At the GGA-PBE level, SiSn (Fm-3m) shows a V/N of 22.9 Å3/atom.